## Ga3SbS4 (100) surface [No. 139], slab thickness = 13.5 Å
DFT (LDA) results
electronic density of states near the Fermi level (within about 0.2 eV): 0.371 states/eV per atom

## ordered BeSe0.75S0.25 [No. 215], S-site Br (Br_S), 1 out of 4
HSE03 results
theoretical largest energy gap near the Fermi level: 3.171 eV
theoretical E_gap (HOMO-LUMO): 0.000 eV

## Co2CdSi (110) surface [No. 123], slab thickness = 3.9 Å
DFT (PBE) results
theoretical band gap: 0.00 eV

## tetragonal BaO2 [I4/mmm], (001) surface, 3.4 Å film
DFT (PBE) results
conduction band minimum below the vacuum level: 1.66 eV

## D019 NbCo3
DFT (r2SCAN) results
remark: doubtful: it includes the strain energy of another functional's geometry
enthalpy of formation: -0.01 eV/atom
measured: NbCo3 (phase not stated): formation enthalpy = -14.1 kcal/mol (298 K)

## NbW3S8 [Pmm2], Br substituting for S (site 3 of 4), 1 in 16
PBE+D3(BJ) results
remark: doubtful
electronic density of states near the Fermi level (within about 0.4 eV): 0.144 states/eV per atom

## TiW (010) surface [No. 65], slab thickness = 9.1 Å
DFT (PBE) results
work function: 4.62 eV

## BiSbSeTe2, sheet
DFT (PBE) results
conduction band minimum below the vacuum level: 4.49 eV

## rock-salt muriate of potash
PET-OMat-S (machine-learned potential) results
enthalpy of formation: -2.10 eV/atom
measured: formation enthalpy = -435.9 kJ/mol (sylvite, 298 K)

## Li2Fe2CS [P4mm], neutral Fe vacancy, 24-atom cell
r2SCAN+rVV10 results
remark: doubtful
electronic density of states near the Fermi level (within about 0.4 eV): 0.340 states/eV per atom
degree of spin polarisation around EF: -29.87 %
net spin magnetisation per cell: 4.001 μ_B
maximum local spin moment: 1.222 μ_B

## CdSnAs2 [R-3m], (11-20) surface, 6.0 Å film
DFT (r2SCAN) results
specific surface energy: 0.66 J/m2

## W2MoReSe8, sheet
DFT (PBEsol) results
⟨dNN⟩: 2.513 angstrom
height difference Δz between the highest and lowest atoms: 3.355 angstrom
a: 3.286 angstrom
unit-cell parameter b: 11.26 angstrom
average nearest-neighbor distance around Se (CN = 3): 2.518 angstrom